crystal & case & theory & remark & core-electron binding energy shift ΔCEBE of In 3d from the In mean in the defect-free film [eV] \\
\hline
amorphous In-Zn oxide (In:Zn = 2:1) & In atom (with a share of the trapped electrons; neighbours O at 2.12, 2.15, 2.18 and 2.22 Å; nearest metal In at 2.78 Å; 1.96 Å from the defect) at an O vacancy (charge 0; the missing O was bonded to 3 In; nearest metals In at 1.9 Å, In at 2.0 Å, In at 2.5 Å, Zn at 3.0 Å and Zn at 3.1 Å) & LAK ΔSCF on r²SCAN geometries & not checked against measurements; a learned potential made the glass & -0.59 \\